{"formula": "VTiCN", "sg": "P4/mmm, no. 123", "case": "+1% uniaxial strain along [001]", "xc": "PET-OMAD-S (machine-learned potential)", "energy difference ΔE with respect to the unstrained lattice [meV atom⁻¹]": 1.603, "applied uniaxial stress (σ > 0 for tension) [GPa]": 5.460}
{"formula": "Eu₂PtAu", "sg": "Fm3̄m, no. 225", "case": "-1.2% biaxial strain in the (001) plane", "xc": "SevenNet-l3i5 (machine-learned potential)", "energy difference ΔE with respect to the unstrained lattice [meV atom⁻¹]": 1.714, "average in-plane stress (tensile positive) [GPa]": -0.905}
{"formula": "Hf₃Zr₂S₃Se₇", "sg": "P3m1, no. 156", "case": "+1.5% biaxial strain in the (0001) plane", "xc": "rVV10", "energy difference ΔE with respect to the unstrained lattice [meV atom⁻¹]": 4.734, "average in-plane stress (tensile positive) [GPa]": 1.958}
{"formula": "YSc₂N₃", "sg": "C2/m, no. 12", "case": "+1.5% biaxial strain in the (001) plane", "xc": "DFT (LDA)", "energy difference ΔE with respect to the unstrained lattice [meV atom⁻¹]": 7.445, "average in-plane stress (tensile positive) [GPa]": 6.474}
{"formula": "CoFe", "sg": "Imma", "case": "+1.6% biaxial strain in the (001) plane", "xc": "MACE-MPA-0 (machine-learned potential)", "energy difference ΔE with respect to the unstrained lattice [meV atom⁻¹]": 7.012, "average in-plane stress (tensile positive) [GPa]": 5.826}
{"formula": "orthorhombic perovskite barium titanium oxide", "case": "-1.2% biaxial strain in the (100) plane", "xc": "DFT-r2SCAN", "energy difference ΔE with respect to the unstrained lattice [meV atom⁻¹]": 2.404, "average in-plane stress (tensile positive) [GPa]": -2.146}
{"formula": "CdZn₂O₃", "sg": "Imm2, no. 44", "case": "+1.5% biaxial strain in the (001) plane", "xc": "PET-MAD-S 1.6 (machine-learned potential)", "energy difference ΔE with respect to the unstrained lattice [meV atom⁻¹]": 1.175, "average in-plane stress (tensile positive) [GPa]": 0.908}
{"formula": "SiGe", "sg": "P3̄m1, no. 164", "case": "+1.2% biaxial strain in the (0001) plane", "xc": "Tersoff (force field)", "energy difference ΔE with respect to the unstrained lattice [meV atom⁻¹]": 3.754, "average in-plane stress (tensile positive) [GPa]": 2.315}
{"formula": "orthorhombic tungsten diphosphide", "case": "-2.4% uniaxial strain along [100]", "xc": "PET-OMAD-S (machine-learned potential)", "energy difference ΔE with respect to the unstrained lattice [meV atom⁻¹]": 5.977, "applied uniaxial stress (σ > 0 for tension) [GPa]": -5.366}
{"formula": "Ag₂MnSnS₄", "sg": "I4̄2m, no. 121", "case": "+2% biaxial strain in the (001) plane", "xc": "MACE-MPA-0 (machine-learned potential)", "energy difference ΔE with respect to the unstrained lattice [meV atom⁻¹]": 2.029, "average in-plane stress (tensile positive) [GPa]": 0.656}
{"formula": "berlinite aluminum orthophosphate", "sg": "P3₁21, no. 152", "case": "+2% biaxial strain in the (0001) plane, other dimensions held", "xc": "DFT-PBE", "energy difference ΔE with respect to the unstrained lattice [meV atom⁻¹]": 1.886, "average in-plane stress (tensile positive) [GPa]": 1.252}
{"formula": "MnCoNi₂", "sg": "Pmmm, no. 47", "case": "-1.5% uniaxial strain along [001]", "xc": "MEAM (force field)", "energy difference ΔE with respect to the unstrained lattice [meV atom⁻¹]": 1.651, "applied uniaxial stress (σ > 0 for tension) [GPa]": -3.180}